CuGa4Rh5 (P4/mmm, #123) (at the lattice parameters of Co5CuGa4) was studied in DFT (PBEsol), where its mean density of states in a window of roughly ±0.2 eV centred on E_F equals 0.288 states/eV per atom.